First-principles data

monoclinic gadolinium orthoniobate, point defect Na_Nb, 1 in 4 by r2SCAN (remark: doubtful: the cell isn't fully relaxed) => total magnetic moment per cell 24 Bohr magnetons, maximum local spin moment 6.922 Bohr magnetons
Ca2VMnO7 (Cm), neutral O vacancy (site 2 of 5), 33-atom cell by r2SCAN => total magnetic moment per cell 8 Bohr magnetons, maximum local spin moment 2.363 Bohr magnetons
NaInGe₂O₆ pyroxene, point defect N_O (2-fold site), 1 in 24 by rMS-RPBEl => total magnetic moment per cell 1 Bohr magnetons, maximum local spin moment 0.575 Bohr magnetons
In5GaP5Sb (Pmm2), neutral In vacancy (site 5 of 5), 24-atom cell by PBEsol (remark: doubtful) => total magnetic moment per cell 0.361 Bohr magnetons, maximum local spin moment 0.084 Bohr magnetons
Ba₃MnSb₂O₆ (P3̄), point defect Cs_Ba (9-fold site), 1 in 9 by HSE06 => total magnetic moment per cell 14.71 Bohr magnetons, maximum local spin moment 4.384 Bohr magnetons
Na2TiTeO6 (R3), F substituting for O (site 2 of 2), 1 in 18 by r2SCAN+D3(BJ) => total magnetic moment per cell 1 Bohr magnetons, maximum local spin moment 0.160 Bohr magnetons
CdHg2ZnS4 (I-42m), Sb substituting for S, 1 in 16 by DD-PBE0 (remark: doubtful) => total magnetic moment per cell 1 Bohr magnetons
HgGaAlS3Se (P1), Sb substituting for Hg, 1 in 5 by r2SCAN+rVV10 => total magnetic moment per cell 1 Bohr magnetons, maximum local spin moment 0.306 Bohr magnetons